Calculated properties

With HSE, we obtain for interstitial H in a TiN(001)/a-Al2O3/TiN(001) stack with an excess of 5.2 O per nm² (4.4 Å from the electrode's outer plane at interface 1, in the amorphous Al2O3, 8.6×10¹³ per cm²) (remark: one site in one model; includes another atom's leaving its site) a number of electrons the electrode gains from the defect, from Bader analysis of 0.48, a shortest bond length of the H atom, to O of 0.960 Å and a Bader charge on H of 0.60 e.

Calculations on N on O's site in a stack of amorphous HfO2 between Pt(111) electrodes (8.9 Å from the electrode's outer plane at interface 1, in the amorphous HfO2, at a site bonded to 4 Hf, 9.9×10¹³ per cm²) with HSE (remark: one site in one model; includes a false magnetism of the electrode) yield a number of electrons the electrode gains from the defect, from Bader analysis of -0.43, a shortest bond length of the N atom, to Hf of 2.020 Å and a Bader charge on N of -1.73 e.

Calculations on interstitial F in a TaN(001)/a-SiO2/TaN(001) stack with an excess of 4.0 O per nm² (1.7 Å from the electrode's outer plane at interface 1, 8.0×10¹³ per cm²) with GGA-PBEsol (remark: one site in one model) yield a number of electrons the electrode gains from the defect, from Bader analysis of -0.49 and a Bader charge on F of -0.68 e.

Calculations on N_O in the TiN(111)/m-HfO2(001)/TiN(111) stack (8.4 Å from the electrode's outer plane at interface 1, in the monoclinic HfO2, at a site bonded to 3 Hf, 6.3×10¹³ per cm²) with LAK (remark: one site in one model) yield a number of electrons the electrode gains from the defect, from Bader analysis of 0.04 and a Bader charge on N of -1.71 e.

Calculations on Ti on Hf's site in a stack of amorphous HfO2 and amorphous SiO2 between TiN(001) electrodes with 1.7 more O per nm² (11.4 Å from the electrode's outer plane at interface 1 (with the amorphous HfO2) and 0.8 Å from the boundary between the oxides, in the amorphous HfO2, at a site bonded to 6 O, 8.6×10¹³ per cm²) with r²SCAN (remark: one site in one model) yield a number of electrons the electrode gains from the defect, from Bader analysis of -0.52, a Bader charge on Ti of 2.02 e and a shortest bond length of the Ti atom, to O of 1.840 Å.